compound & symmetry & system & theory & remark & result \\
\hline
amorphous In-Ga-Zn oxide (In:Ga:Zn = 3:2:1) & - & O atom (bonded to 2 In, 1 Ga and 1 Zn at 1.90 to 2.20 Å), defect-free, quenched sample 2 & DFT-r2SCAN & such values missed their lab check; a learned potential made the glass & quadrupole coupling C_Q of ¹⁷O 1.52 MHz; field-gradient asymmetry η 0.71 \\
TaNiP & Pnma & r2SCAN structure, axes b < a < c & r2SCAN + spin-orbit coupling & - & ballistic conductance per area (across the (001) plane) 0.121 ×10¹⁵ S/m²; ballistic conductance per area (across the (100) plane) 0.110 ×10¹⁵ S/m²; ballistic conductance per area (across the (010) plane) 0.115 ×10¹⁵ S/m²; ballistic conductance per area (across the (110) plane) 0.117 ×10¹⁵ S/m²; ballistic conductance per area (across the (101) plane) 0.122 ×10¹⁵ S/m²; ballistic conductance per area (across the (011) plane) 0.118 ×10¹⁵ S/m² \\
amorphous 3:1:2 indium-gallium-zinc oxide & - & O atom (neighbours Ga at 1.90 Å (which has 4 O), Zn at 2.11 Å (4 O), In at 2.25 Å (5 O), In at 2.26 Å (6 O); 2.52 Å from the defect) at an O vacancy holding one H (charge -1; as H on metal; the missing O was bonded to 2 In, 1 Ga and 1 Zn; nearest metals Zn at 1.9 Å, Ga at 2.0 Å, In at 2.1 Å, In at 2.4 Å and Ga at 3.4 Å) & LAK ΔSCF on r2SCAN geometries & not checked against measurements; a learned potential made the glass; it may ionize in a larger cell; metals trap two of the electrons, and in HSE06 such forms are almost never as stable as charge +1; without the cell's charged background, about 0.2 eV higher per unit of positive charge & core-level O 1s binding-energy shift (relative to its element's mean in the defect-free film) 0.71 eV \\
hydrogenated silicon-rich silicon nitride (SRN, a-SiN:H, H atomic fraction 13%) represented by Si$_{52}$N$_{56}$H$_{16}$ & - & reaction Si-N + NH3 → Si-NH2 + H-N of one molecule with one Si-N bond, at one 1.78 Å bond picked as typical, with the attacked Si bonded to 3 N and 1 Si, and the leaving N to 3 Si at angles of 116° and 122° to the bond & transition-state theory on r2SCAN+rVV10 & not checked against measurements; the glass is a bond-switching model; the attacked bond doesn't fully break; no tunnelling or back reaction & log10 of the prefactor in s⁻¹ (including the zero-point term, 900 °C) 11.7 \\
a-Si$_{3}$N$_{4}$ surface bearing 4.3 NH$_{2}$ groups and 4.3 NH groups per nm² & - & MoO2Cl2 adsorbed on a full inhibitor layer of methanesulfonic acid (bound by MeSO3H + NH2* → CH3SO3* + NH3; 3.4 per nm²), lateral cell area: 1.16 nm² & transition-state theory on rev-vdW-DF2//r2SCAN+rVV10 & not checked against measurements; one patch of a glass that a learned potential made; the slab has a lower form; with estimated vibrations & log10 of the rate constant of molecular desorption in s⁻¹ (250 °C) 12.1 \\
gas-phase electron-impact dissociative ionization e + SiFBrI → SiFI⁺ + Br + 2e & - & - & ωB97M-V//ωB97X-D3(BJ) & not checked against measurements & thermochemical threshold energy at 0 K 11.43 eV \\
amorphous InGaZnO4 of low density (5.53 g/cm³) & - & O atom (bonded to 2 Ga and 1 Zn at 1.82 to 1.97 Å), defect-free, quenched sample 7 & HSE06 on r2SCAN geometries & such values missed their lab check; a learned potential made the glass & quadrupole coupling C_Q of ¹⁷O 6.02 MHz \\
Al3Nb & I4/mmm & 0.2 at.% excess Al, D022 structure & r2SCAN + dilute-defect thermodynamics & this method missed its lab check on diffusion in compounds; a lower path may exist & effective activation energy at 300 °C of diffusion by the Nb vacancy, formation plus migration (in the basal plane) 4.62 eV; effective activation energy at 300 °C of diffusion by the divacancy, formation plus migration (in the basal plane) 5.12 eV \\
the gas-phase abstraction Ir(MeCp)(chd) + O → Ir(cyclo[C(CH2)CHCHCHCH])(chd) + OH & - & chd: 1,3-cyclohexadiene & ωB97X-D3(BJ) & - & C-H distance (reacting bond in the first reactant) 1.10 Å; C-H Mayer bond order (reacting bond in the first reactant) 0.96; Hirshfeld charge on the Ir in the first reactant 0.15 e; Hirshfeld charge on the C at the reaction site in the first reactant -0.11 e \\
CH$_{3}$C(O)CC(CH)O/Mo(110) & - & - & RPBE//rev-vdW-DF2 & the same calculation in rev-vdW-DF2 missed its lab check & formation energy (against CH4(g), H2O(g) and H2(g)) 5.98 eV \\
wurtzite-type Al$_{0.67}$Sc$_{0.33}$N substituted with beryllium on 18.8% of the cation sites and compensating nitrogen vacancies on 6.25% of the nitrogen sites & - & fully relaxed, single Al$_{23}$Sc$_{16}$Be$_{9}$N$_{45}$ SQS & r2SCAN+rVV10 & this method missed its lab check & electromechanical coupling kt² 23.5 % \\
SiCl$_{3}$ adsorbed on the ScSi (010) face terminated by scandium and silicon (c axis shortest, b axis longest) & - & - & rev-vdW-DF2 & the program warned about an electronic state; some starts fell apart, so it may be short-lived & net Bader charge on the adsorbate -1.12 e; work function change on adsorption (one adsorbate per 1.16 nm²) 1.06 eV; highest harmonic wavenumber of the adsorbate 441 cm-1 \\
wurtzite CdSe & P63mc & interstitial Si & r2SCAN+rVV10 with HSE06 band edges & a lower state may be missing; a further charge may be stable & lowest stable charge 0.00 e \\
single H$_{2}$ molecule on a pristine freestanding hexagonal SiO$_{2}$ bilayer & - & - & transition-state theory on RPBE-D3(0) on r2SCAN+rVV10 geometries & not checked against measurements; rough, by a factor of ten or more; no tunnelling & log10 of the rate of crossing the barrier through the sheet in s⁻¹ (per opening, from the gas at 1 bar, 25 °C) 4.3; log10 of the rate of crossing the barrier through the sheet in s⁻¹ (per opening, from the gas at 1 bar, 400 °C) 6.7 \\
dissociative (e,2e) ionization of gas-phase ReO$_{3}$(NH$_{2}$) to NH$_{2}$⁺ and neutral ReO$_{3}$ & - & - & r2SCAN-D4//ωB97X-D3(BJ) & not checked against measurements & thermochemical threshold energy at 0 K 15.12 eV \\
amorphous 10:1:1 indium-gallium-zinc oxide & - & metal with a share of the trapped electrons at interstitial H (charge -1; with two electrons trapped on metals) & r2SCAN ΔSCF & not checked against measurements; a learned potential made the glass; most sites may ionize in a larger cell; some sites aren't minima in HSE06; most sites include a lasting rearrangement of the glass; most sites are probably less stable than at charge +1 & scatter (1σ) of the core-level In 3d binding-energy shift (over 23 sites where that is In) 0.22 eV \\